Calculated properties

## zinc-blende ZnSe (#216), Hf dopant on a Zn site
DD-RSH-CAM results
shortest Hf–Se separation, defect charge +2: 2.50 angstrom
displacement of Hf from the lattice site in charge state +2: 0.07 angstrom
shortest Hf–Se separation, defect charge +1: 2.57 angstrom
displacement of Hf from the lattice site in charge state +1: 0.05 angstrom
shortest Hf–Se separation, defect charge 0: 2.58 angstrom
displacement of Hf from the lattice site in charge state 0: 0.01 angstrom